When a two-dimensional crystal of SnZrHfS6 is calculated with DFT (PBEsol), the ionization potential is 6.56 eV.
When the (110) surface of Lu2Ge2O7 [C2/m] (t_film = 5.4 Å) is calculated with r²SCAN+D3(BJ), the ionization potential is 7.07 eV.
We ran hybrid DFT (HSE06) on the (010) surface of LaO2 [C2/m] (6.1 Å film) and found that its ionization potential is 4.31 eV.
We ran DFT (r2SCAN) on the (010) surface of Hg2Cd3S2Te3 [Cm] (t_film = 4.4 Å) and found that its ionization potential is 5.69 eV.